ordered BaMg0.5Zn0.5Ge in C2/m was studied in r2SCAN+D3(BJ)-ATM (remark: doubtful: it includes the strain energy of another functional's geometry), where its ΔH_mix relative to BaZnGe (P63/mmc) and BaMgGe (P63/mmc) equals 15.11 meV per atom.